Simulation summary

Calculations on the vapor-phase oxidative addition (OA) step RhCl3 + H2S → RhH(SH)Cl3 with ωB97X-D3(BJ) (remark: a ground state's spin is unsure) yield a Hirshfeld charge of Rh in the first reactant of 0.47 e. Calculations on the gas-phase oxidative addition Rh(C2H4)2(acac) + SiH2Cl2 → Rh(SiH2Cl)(C2H4)2(acac)Cl (acac: acetylacetonate) with ωB97X-D3(BJ) yield a Hirshfeld charge of Rh in the first reactant of 0.36 e, an internuclear distance of the reacting Si–Cl bond in the second reactant of 2.04 Å, a Mayer bond index for the Si-Cl bond that reacts in the second reactant of 1.18 and a Hirshfeld charge on Si in the second reactant of 0.35 e. Calculations on the gas-phase oxidative addition Rh(C2H4)(acac) + CH4 → RhH(C2H4)(acac)(CH3) (acac: acetylacetonate) with ωB97X-D3(BJ) yield a Hirshfeld charge of Rh in the first reactant of 0.33 e, an internuclear distance of the reacting C–H bond in the second reactant of 1.10 Å, a Mayer bond index for the C-H bond that reacts in the second reactant of 1.00 and a Hirshfeld charge on C in the second reactant of -0.17 e.